First-principles data

| formula | space group | system | measured | method | result |
|---|---|---|---|---|---|
| ordered GaSe0.375S0.625 | Cm, #8 | - | - | rev-vdW-DF2 | volume 23 Å³ per atom |
| As3Ga5NP | Cm, #8 | (010) face, 3.8 Å film | - | DFT-PBEsol | γ_surf 0.5 J m⁻² |
| CaMgScIn | F-43m | Cd substituting for Mg, 1 in 8 | - | PET-OMat-S (machine-learned potential) | substitution energy -0.5 eV |
| CdSe | Pmmn, #59 | (100) face, 6.5 Å film | CdSe (wurtzite, P63mc): electron affinity 4.95 eV (300 K) | hybrid DFT (HSE06) | electron affinity (EA) 4.0 eV |